{"formula": "SnCuAg2Se4", "sg": "I-4", "case": "neutral silver self-interstitial (Ag_i), 32-atom cell", "xc": "r²SCAN+SOC", "density of states within about 0.4 eV of the Fermi energy [states/eV per atom]": 0.478}
{"formula": "MgHf4InC2", "sg": "P-6m2", "case": "Hg substituting for In, 1 in 4", "xc": "DFT (PBEsol)", "energy of substitution [eV]": 0.3}
{"formula": "MgZn7O8", "sg": "R3m", "case": "Co substituting for Zn (site 4 of 7), 1 in 21", "xc": "DFT (PBEsol)", "remark": "doubtful: the moment doesn't fit the electron count, so bands are partly filled on this k-mesh", "total magnetic moment per cell [μB]": 3.125, "largest single-site spin moment (m_max) [μB]": 2.422}
{"formula": "MnPbIn2Cl6", "sg": "R-3", "case": "neutral indium vacancy (V_In), 30-atom cell, from the pure elements", "xc": "PET-OMat-S (machine-learned potential)", "E_f [eV]": 1.1}
{"formula": "monoclinic VLaO4", "case": "arsenic at the vanadium position (As_V), 1 in 4", "xc": "hybrid DFT (HSE06)", "lattice parameter a [Å]": 6.728, "lattice constant b [Å]": 7.272, "c lattice constant [Å]": 8.402, "avg. dopant–NN distance (4 neighbors) [Å]": 1.683, "atomic volume change ΔΩ/Ω0 [%]": 0.014}
{"formula": "BiAg8Ca2Sb", "sg": "P-4m2", "xc": "OFR2", "atomic volume [Å³/atom]": 21}
{"formula": "(001)-oriented Pd4As surface", "sg": "P-421c", "case": "11.3 Å film", "xc": "r²SCAN+SOC", "WF [eV]": 4.7}
{"formula": "ZrAuGa", "sg": "Pnma", "case": "(001) surface, 11.8 Å film", "xc": "r²SCAN+D3(BJ)-ATM", "computed bandgap energy [eV]": 0.0}
{"formula": "(11-20)-oriented Al2La2Se surface", "sg": "R-3m", "case": "8.7 Å film", "xc": "SevenNet-0 (machine-learned potential)", "specific surface energy [J m-2]": 0.9}
{"formula": "CuC4N2H4Cl2", "case": "cadmium at the copper position (Cd_Cu) in a sheet, 1 in 4", "xc": "DFT-LDA", "remark": "doubtful: the run may have ended in a false, metastable or unconverged electronic or spin state", "computed widest DOS gap near the Fermi level EF [eV]": 0.839, "computed ε(lowest unoccupied) − ε(highest occupied) [eV]": 0.000}
{"formula": "Sn4ZrS6Se4", "sg": "P3m1", "case": "phosphorus at the sulfur position (P_S) (site 4 of 6), 1 in 18", "xc": "PET-OMat-S+D3(BJ) (machine-learned potential)", "energy of substitution [eV]": 1.9}
{"formula": "Bi2Ba5O2", "sg": "P4/mmm", "case": "neutral barium vacancy (V_Ba) (14-fold site), 36-atom cell, from the pure elements", "xc": "DFT (r2SCAN)", "remark": "doubtful", "E_f [eV]": 4.3}
{"formula": "(111)-oriented MnSb2 surface", "sg": "Pa-3", "case": "11.2 Å film", "xc": "MS-PBEl", "density of states within about 0.4 eV of the Fermi energy [states/eV per atom]": 0.524, "electron spin polarization in an energy window around EF [%]": -16.07, "largest single-site spin moment (m_max) [μB]": 3.571}
{"formula": "NbTa5Te8", "sg": "Pm", "xc": "OFR2", "remark": "doubtful: it includes the strain energy of another functional's geometry", "energy of mixing ΔE_mix (reference states: Nb3Te4 and Ta3Te4, both in space group P63/m) [meV atom⁻¹]": -0.913}
{"formula": "Au4InSnSb2", "sg": "I4/mmm", "case": "(100) surface, 14.1 Å film", "xc": "optB88-vdW", "remark": "doubtful: it includes the strain energy of another functional's geometry", "specific surface energy [J m-2]": 0.5}
{"formula": "Rh4YLaSi4", "sg": "P4/mmm", "case": "neutral rhodium-on-lanthanum antisite (Rh_La), 40-atom cell", "xc": "DFT (PBEsol)", "density of states within about 0.4 eV of the Fermi energy [states/eV per atom]": 0.439}